DFT results

Na4ZnBi2 (R-3m)
functional: r2SCAN
formation energy per atom: -0.38 eV atom⁻¹

ZrVCu2Sn4 (P4mm, No. 99), on the lattice of ZrVCu2Ge4
functional: HSE12s
computed energy band gap: 0.00 eV

Ca2MgHgAs4 (I-4m2)
functional: r2SCAN
cell volume per atom: 22.7 Å^3/atom

Co2PtPd (P4/mmm, No. 123), +1% uniaxial strain along [001]
functional: AM05
total magnetic moment per atom: 1.10 μ_B/atom

V2MoSe4Te2 (P3m1, No. 156), on the lattice of Ta2MoSe4Te2
functional: PBEsol+DMFT
largest local d moment surviving at long times in the paramagnet: 0.720 μB
largest instantaneous d-electron local moment: 1.907 μB
quasiparticle mass renormalisation: 1.707

WVSe4 (Cmm2)
functional: rev-vdW-DF2
DOS within ~0.2 eV of E_F: 0.597 states/eV per atom

Ti2Sn (P63/mmc)
functional: PBEsol
DOS within ~0.2 eV of E_F: 0.604 states/eV per atom
Hill shear modulus: 64.81 GPa
Hill Young's modulus E_H: 165.9 GPa
elastic tensor component C11: 225.7 GPa
elastic tensor component C12: 111.3 GPa
elastic tensor component C13: 46.75 GPa

C6H2Cl4 (P2_1/c, No. 14)
functional: HSE06+D3(BJ)
computed minimum direct band gap: 4.618 eV